{"formula": "amorphous oxide of In and Ga in the atomic ratio 3:1", "case": "In atom (bonded to 5 O; 2.63 Å from the defect) at an O vacancy with one H 3.6 Å away (charge -1; as H on metal; the missing O was bonded to 3 In and 1 Ga; the metals nearest to the vacant site are Ga at 1.3 Å, In at 1.7 Å, In at 2.6 Å, In at 2.6 Å and In at 3.7 Å)", "xc": "HSE06 on r2SCAN geometries", "remark": "such values missed their lab check, which had only other elements; a learned potential made the glass; metals trap two of the electrons, and in HSE06 such forms are almost never as stable as charge +1", "quadrupole coupling C_Q of ¹¹⁵In [MHz]": -202}